Simulation summary

Crystal & Symmetry & System & Theory & Remark & Result & experiment \\
\hline
nickel chloride & P-3m1 & under 3 GPa & SCAN & - & net magnetic moment 0.7 μB per atom & - \\
Eu2Ni12P7 & P-6 & - & PBE+U & - & formation energy -0.7 eV per atom & - \\
TiNb2N3 & P-3m1 & - & PBEsol & - & lattice constant a 3.035 Å; lattice constant c 7.597 Å; density 7.556 g/cm³; mean distance to the nearest neighbour 2.149 Å & - \\
MnFe3 & Cmmm & - & LDA & - & volume 10 Å³ per atom & - \\
manganese metagermanate & R3c & under 10 GPa & mBJ & not the ground state & net magnetic moment 1.0 μB per atom & - \\
Y2Sc3GaN6 & P3m1 & - & SevenNet-l3i5 (machine-learned potential) & - & lowest optical phonon at the zone centre (negative if imaginary) 75.25 cm⁻¹ & - \\
Ti2MoPt & Fm-3m & - & PET-OMat-S (machine-learned potential) & - & shear modulus (Hill average) 81.59 GPa; Young's modulus (Hill average) 213.8 GPa; elastic constant C11 323.3 GPa; elastic constant C12 119.4 GPa; elastic constant C44 70.26 GPa; Poisson's ratio (Hill average) 0.310 & - \\
anti-K2NiF4-type Ba4Sb2O & - & - & PBE & - & formation energy -1.5 eV per atom & - \\
MnSiCO & Cm & (001) in-plane biaxial strain of +0.75% & PBE & - & mean electron effective mass 1.64 electron masses & - \\
NaAs & P4/mmm & - & SevenNet-l3i5 (machine-learned potential) & - & lowest optical phonon at the zone centre (negative if imaginary) 131.0 cm⁻¹ & - \\
ordered CoGe0.5Si0.5 & P21 & +3% [100] uniaxial strain & CHGNet 0.3.0 (machine-learned potential) & - & energy relative to the unstrained cell 1.904 meV/atom; uniaxial stress, positive in tension 1.597 GPa & - \\
CsNaO8I2 & R-3m & - & PBE0@PBE & - & computed band gap 5.2 eV & - \\
Ga2NP & P3m1 & ordered P3m1 structure with 25% unlike-atom pairs & PET-OMat-S (machine-learned potential) & - & volume 16 Å³ per atom & - \\
ZnPbPSb & Pmm2 & - & PET-OMat-S (machine-learned potential) & - & bulk modulus 45 GPa & - \\
La3Os4Fe4B6 & Fmm2 & - & PBEsol & - & net magnetic moment 0.2 μB per atom & - \\
TiPt2NiSi4 & Pm & (010) in-plane biaxial strain of +0.8% & PBEsol & - & density of states within about 0.2 eV of the Fermi level 0.600 states/eV per atom; energy relative to the unstrained cell 1.196 meV/atom; mean in-plane stress, positive in tension 1.487 GPa & - \\
TaWSe4 & P-6m2 & (0001) in-plane biaxial strain of +1.5% & rev-vdW-DF2 & - & strain normal to the (0001) plane -0.558 % & - \\
ZrWN2 & P-3m1 & - & PW91 & doubtful: it includes the strain energy of another functional's geometry & formation energy -1.0 eV per atom & - \\
ordered PbS0.5Se0.5 & - & two-dimensional crystal & r2SCAN & - & computed smallest direct gap 1.684 eV & - \\
Ag2TaNbO6 & R3 & - & r2SCAN & doubtful & hole mass (harmonic mean over directions) 2.168 m_e & - \\
wurtzite SiGe & P63mc & - & MS2 & - & hole mass (harmonic mean over directions) 0.217 m_e & - \\
LaErPAs & R3m & +1% [0001] uniaxial strain & PBE & - & net magnetic moment 0.7 μB per atom & - \\
Mo2SeTe3 & P3m1 & -1% biaxial strain in the (0001) plane & rev-vdW-DF2 & - & strain normal to the (0001) plane 0.550 % & - \\
wurtzite gallium arsenide & - & - & GFN1-xTB (tight binding) & - & shear modulus (Hill average) 29.59 GPa; Young's modulus (Hill average) 75.32 GPa; energy relative to the zinc blende structure 4.92 meV/atom & GaAs (F-43m): Young's modulus = 119 GPa (single crystal); GaAs (zincblende, F-43m): shear modulus = 48.8 GPa (isotropic polycrystal average) \\